| crystal | space group | system | functional | remark | result | experimental value |
|---|---|---|---|---|---|---|
| Au1 Ba2 La1 | Pmmn | - | SG4 | doubtful: it includes the strain energy of another functional's geometry | heat of formation -0.2 eV per atom | - |
| C1 K1 N5 O2 | Cc | -0.5% biaxial strain in the (001) plane | r2SCAN | doubtful | CBM effective mass 5.30 m_e | - |
| Mn2 Rh3 Sb1 | P-3m1 | - | PBEsol | - | atomic volume 15 Å^3/atom | - |
| Ti2Ag3Al3 | Pmmm | on the lattice of Ti2Zn3Al3 | mBEEF | - | density of states N(E) averaged over approximately EF ± 0.2 eV 0.678 states/eV per atom | - |
| Cd1 O4 Pb2 Zn1 | Imm2 | at 2.5 GPa | HSE06 | - | calculated band gap 2.4 eV | - |
| Ag2 La4 Mg1 Zn1 | R-3m | +1% uniaxial strain along [0001] | v2-sregTM | - | density of states N(E) averaged over approximately EF ± 0.2 eV 1.185 states/eV per atom | - |
| Mo5V3 | Cmmm | - | AM05 | - | density of states N(E) averaged over approximately EF ± 0.2 eV 0.542 states/eV per atom | - |
| Ga1 In2 S1 | Cmcm | -3% biaxial strain in the (010) plane | HSE06 | - | density of states N(E) averaged over approximately EF ± 0.2 eV 0.290 states/eV per atom; average in-plane normal stress (+ tensile, − compressive) -3.092 GPa | - |
| C16H8N2 | P-1 | at 0.5 GPa | r²SCANh | - | calculated Eg (direct) 2.166 eV | - |
| Ge1 Mg4 P8 Sn3 | P1 | - | PBEsol | doubtful | CBM effective mass 0.89 m_e | - |
| Ca2 Pb4 S3 Se3 | P2/m | - | r2SCAN | - | atomic volume 27 Å^3/atom | - |
| USb (uranium monoantimonide) | P6_3/mmc | started as NiAs type | MS0 | - | density of states N(E) averaged over approximately EF ± 0.2 eV 1.723 states/eV per atom; mean Fermi velocity ⟨vF⟩ 1.102 10⁵ m/s; spin polarization P close to the Fermi level 79.42 %; highest spin magnetic moment among all atomic sites 2.683 Bohr magnetons; energy relative to the rock-salt phase 32.54 meV atom⁻¹ | USb (rock-salt, Fm-3m): ordered moment 2.82 μB (for U, neutron scattering) |
| tetrataenite (NiFe) | - | +1.12% shear strain between [001] and [100] | SCAN+rVV10 | - | density of states N(E) averaged over approximately EF ± 0.2 eV 0.574 states/eV per atom; mean Fermi velocity ⟨vF⟩ 5.491 10⁵ m/s; spin polarization P close to the Fermi level -54.08 %; highest spin magnetic moment among all atomic sites 2.864 Bohr magnetons; E(ε) − E(0) 0.408 meV atom⁻¹; σ_shear 1.430 GPa | unstrained Fe0.5Ni0.5 (alloy, Fm-3m): ordered moment 2.54 μB (single crystal, for Fe, 300 K, disordered, neutron scattering) |
| Au5 Sn1 | R32 | +1.5% biaxial strain in the (0001) plane | r2SCAN | - | lattice strain perpendicular to the (0001) planes -1.786 % | - |
| C1 Li1 N1 O1 | R3m | - | HSE06 | - | ρ 1.840 g/cm³; mean NN distance 1.431 Å; a-axis length 3.278 Å; lattice parameter c 14.25 Å; average of the 6 shortest interatomic distances from the Li site 2.234 Å | - |
| Cu5Au5Sn2 | P2 | at 2.5 GPa | r2SCAN | - | a-axis length 5.378 Å; b-axis length 4.679 Å; lattice parameter c 7.441 Å; ρ 13.70 g/cm³; mean NN distance 2.694 Å; distance from tin to the closest atom in its first coordination shell 2.694 Å | - |
| I6 Rb1 Ta1 | R-3m | - | PET-MAD-S 1.6 (machine-learned potential) | doubtful: it relaxed to a cell whose proportions differ from the given one's by over 8%; without LO-TO splitting | highest optical phonon frequency at Γ 164 cm⁻¹ | - |
| Bi1 Ga1 Sn1 | I4mm | +1% biaxial strain in the (100) plane, other dimensions held | HSE06 | - | density of states N(E) averaged over approximately EF ± 0.2 eV 0.396 states/eV per atom; mean Fermi velocity ⟨vF⟩ 13.00 10⁵ m/s; E(ε) − E(0) 1.781 meV atom⁻¹; average in-plane normal stress (+ tensile, − compressive) 1.188 GPa | - |
| Cu2CdSiS4 | Pmn21 | +0.75% biaxial strain in the (010) plane | PBEsol0 | - | calculated Eg (direct) 2.923 eV | unstrained Cu2CdSiS4 (orthorhombic, Pmn21): band gap 2.45 eV |
| Ni2CuAl4 | C2/m | - | PET-OMat-S (machine-learned potential) | without LO-TO splitting | highest optical phonon frequency at Γ 366 cm⁻¹ | - |
| orthorhombic diantimony trisulfide | - | -1.5% uniaxial strain along [001] | rev-vdW-DF2 | - | harmonic average of the effective mass of holes over crystal directions 0.790 m_e; E(ε) − E(0) 0.831 meV atom⁻¹; uniaxial stress (tension positive) -0.719 GPa | - |
| B1 Ga1 N1 Sb1 | Cmm2 | - | rVV10 | without LO-TO splitting | highest optical phonon frequency at Γ 1168 cm⁻¹ | - |
| Al1 K1 Se2 | I4/mcm | -1.2% biaxial strain in the (001) plane | revTPSS | - | strong-absorption onset (α = 10 μm⁻¹) 3.949 eV; reflectivity R(λ = 589 nm) 17.63 %; RI at 589 nm 2.447; imaginary refractive index (589 nm) 0.000; RI at 193 nm 2.065; imaginary refractive index (193 nm) 2.127 | - |
| Al1 Ga1 In1 Sb3 | Cm | +1.5% uniaxial strain along [001] | GW (G0W0@r²SCAN) | - | calculated Eg (direct) 1.068 eV | - |